Computed values

According to r2SCAN-D4/SMD//B3LYP-D4, the aqueous cleavage of the Al-O bond of AlF2(H2O)-OAl(OH)2(H2O) (a cluster model of Al2O3) by OH⁻ (3 further explicit waters, etchant at 1 mol/L, hydrolysis) (remark: this method missed its lab check; the metal has fewer neighbors than in many solids, so may react far more easily than its film; the metal may hold too few waters; ωB97M-V's barriers on metals are below measured ones; forms with a further bridge, which can be much lower, were left out) has an activation free energy at 25 °C (largest rise from the reactants or any earlier minimum) of 21.1 kJ mol⁻¹ and a log10 of the pseudo-first-order Eyring rate constant per bond in s⁻¹ at 25 °C and 1 mol/L etchant of 9.1.
According to PBE0-D3(BJ)/SMD//B3LYP-D4, the aqueous cleavage of the Al-Sb bond of AlCl2(H2O)-SbH2 (a cluster model of AlSb) by HBr (3 further explicit waters, etchant at 1 mol/L, its parts already together, direct path with no adduct) (remark: this method missed its lab check; the metal has fewer neighbors than in many solids, so may react far more easily than its film; the metal may hold too few waters; ωB97M-V's barriers on metals are below measured ones) has an activation free energy at 25 °C (largest rise from the reactants or any earlier minimum) of 48.7 kJ mol⁻¹ and a log10 k (Eyring, per bond, k in s⁻¹, 25 °C, 1 M preassociated etchant) of 4.3.
According to ωB97M-V/SMD//B3LYP-D4, H2PO4⁻-induced splitting of Si(OSiH3)3-OSiH3 (SiO2 model cluster) at its Si–O bond under aqueous conditions (explicit solvation by 3 further H2O, 1 mol dm⁻³ etchant, by an associative mechanism) (remark: this method missed its lab check) has an activation free energy at 25 °C (largest rise from the reactants or any earlier minimum) of 59.7 kJ mol⁻¹, a log10 of the pseudo-first-order Eyring rate constant per bond in s⁻¹ at 25 °C and 1 mol/L etchant of 2.3 and a log k2 (Eyring, per bond, k2 in M⁻¹ s⁻¹, 25 °C, infinite dilution) of 2.3.
According to LC-ωPBE-D3(BJ)/SMD//B3LYP-D4, the aqueous cleavage of the Si-O bond of Si(OH)3-OSi(CH3)3 (a cluster model of a silylated oxide or low-k film) by HF with H3O⁺ (3 further explicit waters, etchant at 1 mol/L, its parts already together, associative path) (remark: this method missed its lab check) has an activation free energy at 25 °C (largest rise from the reactants or any earlier minimum) of 67.8 kJ mol⁻¹ and a log10 k (Eyring, per bond, k in s⁻¹, 25 °C, 1 M preassociated etchant) of 0.9.